DFT (r2SCAN) gives VCoSn4 in P4/nbm a crystal density of 8.15 g/cm^3, an energy relative to competing phases of 98 meV per atom, a cohesive energy (E_coh) of 3.69 eV per atom and a density of states at the Fermi energy of 0.39 per eV per atom. r²SCAN+rVV10 predicts that monoclinic La2TlKSe4 in P2/m, monoclinic has an average volume per atom of 31.8 Å³ per atom. DFT (r2SCAN) predicts that tetragonal CuRuTi2 in P4/mmm, tetragonal has an average volume per atom of 14.3 Å³ per atom. DFT (r2SCAN) predicts that the monoclinic Pt8Ba2Rb(001) surface in Cm, monoclinic has an E_surf of 0.80 J/m^2. DFT (r2SCAN) predicts that tetragonal CdBe4Mg3H16 in P-4, tetragonal has an energy of the self-trapped hole level above the valence band maximum of 3.80 eV and a hole self-trapping energy of 1.37 eV. DFT (r2SCAN) gives the (331) face of blue gold (In2Au) an E_vac − EF of 4.23 eV. r²SCANh gives monoclinic Zn23AgO24 in C2/m, monoclinic a calculated VBM–CBM gap of 1.20 eV. DFT (r2SCAN) predicts that Ti2FeCo3GaGe in P3m1 has an elastic shear modulus of 70 GPa and a Young modulus of 182 GPa. DFT (r2SCAN) predicts that hexagonal MoNb2B6 in P6/mmm, hexagonal has an elastic shear modulus of 191 GPa and a Young modulus of 470 GPa. DFT (r2SCAN) predicts that trigonal Be2CaSiO5 in P31c, trigonal has an E_f of -2.94 eV per atom. hybrid DFT (HSE06) predicts that NiSiTeO6 in P312 has a calculated lowest direct bandgap of 5.25 eV, a crystal density of 5.70 g/cm^3 and an energy relative to competing phases of 77 meV per atom. r²SCAN+rVV10 gives orthorhombic LiCsI2 in Cmc2_1, orthorhombic a bulk modulus B of 14 GPa. r²SCAN+rVV10 gives triclinic Nb3ZnCuRb6Te12 in P-1, triclinic an average volume per atom of 38.2 Å³ per atom. DFT (r2SCAN) predicts that orthorhombic Ba2Si5N8 in Pmn2_1, orthorhombic has a magnetic moment per atom of 0.00 μ_B/atom. r²SCAN+U gives orthorhombic Cu2Y2O5 in Pnma, orthorhombic an elastic shear modulus of 53 GPa and a Young modulus of 137 GPa. DFT (r2SCAN) gives the neutral O vacancy (V_O) in cubic Nb4Cu3O12 in Im-3, cubic a ΔM_tot per vacancy of -2 μB. DFT (r2SCAN) predicts that tetragonal Rh4CsGe2As in P4/nmm, tetragonal has an E_f of -0.53 eV per atom. DFT (r2SCAN) gives tetragonal AlHg2NaO4 in P4_2/mcm, tetragonal a magnetic moment per atom of 0.00 μ_B/atom. DFT (r2SCAN) predicts that orthorhombic Al2YLaO6 in Pmn2_1, orthorhombic has a hole self-trapping energy of 0.51 eV and an energy of the self-trapped hole level above the valence band maximum of 1.48 eV. DFT (r2SCAN) gives orthorhombic GaPtSc in Pnma, orthorhombic an average volume per atom of 17.2 Å³ per atom. DFT (r2SCAN) predicts that tetragonal WTa2Sb in P4/nmm, tetragonal has a magnetic moment per atom of 0.00 μ_B/atom. DFT (r2SCAN) gives NpHfC2 in R-3m a magnetic moment per atom of 0.00 μ_B/atom. DFT (r2SCAN) predicts that monoclinic Ir2KO4 in P2_1/m, monoclinic has a crystal density of 7.74 g/cm^3, an energy relative to competing phases of 52 meV per atom, a cohesive energy (E_coh) of 4.81 eV per atom and a density of states at the Fermi energy of 0.57 per eV per atom. NEVPT2 predicts that tetragonal GaSrNaTeO6 in I-4, tetragonal has an energy of the ⁴T2 crystal-field band of trivalent chromium of 1.80 eV and a Cr(III) ⁴T1(F) vertical excitation energy of 2.78 eV.